Compound; Symmetry; Case; Theory; Remark; Result
A15 Nb3Ge; No. 223; germanium-site rhodium, x_Rh = 12.5%; DFT-HSE06; -; DOS within ~0.4 eV of E_F 0.751 states/eV per atom
zinc indium selenide ZnIn2Se4; -; zinc-site copper in a sheet, substituted fraction x = 1/4; WC; doubtful: the moment doesn't fit the electron count, so bands are partly filled on this k-mesh; "net magnetic moment of the simulation cell (spin only) 0.725 Bohr magnetons; largest local spin magnetic moment μ_spin 0.188 Bohr magnetons"
SbTeBr; P3m1; sheet, 3 layers; LAK; doubtful; work function φ 6.45 eV
barium zirconium iron oxide Ba3ZrFe2O9; No. 164; -; LDA+U; doubtful: the moment doesn't fit the electron count, so bands are partly filled on this k-mesh; largest local spin magnetic moment μ_spin 3.881 Bohr magnetons
La2Pt2SbP; No. 156; (11-20) facet, d_slab = 8.8 Å; optB88-vdW; doubtful: the gap is so narrow that the bands may be crossed or inverted; calculated lowest direct bandgap 0.110 eV
Sc4Sb2PS; No. 65; -; DFT-HSE06; -; calculated electronic band gap 0.00 eV
barium cobalt fluoride BaCo2F6; No. 162; -; HISS; doubtful; hole effective mass (harmonic mean over directions) 7.376 mₑ
CoPdNi2; I-4m2; (100) surface, 5.4 Å film; DFT-PBEsol; -; net spin moment 0.93 μB/atom
intermetallic NbPd6Cu; No. 123; copper-site cobalt, substituted fraction x = 1/4; DFT-PBEsol; -; "DOS within ~0.4 eV of E_F 0.790 states/eV per atom; spin polarization near E_F -14.95 %; net magnetic moment of the simulation cell (spin only) 3.201 Bohr magnetons; largest local spin magnetic moment μ_spin 2.190 Bohr magnetons"
In4Ga4As3Sb5; No. 1; -; vdW-DF-cx; -; calculated energy separation between the highest filled and lowest empty states 0.000 eV
intermetallic Co3Pt4Ni; No. 139; -; EAM (force field); -; cell volume per atom 12.8 Å³/atom
BaVAsO6; P312; (11-20) surface, 5.0 Å film; DFT-HSE06; -; calculated electronic band gap 4.76 eV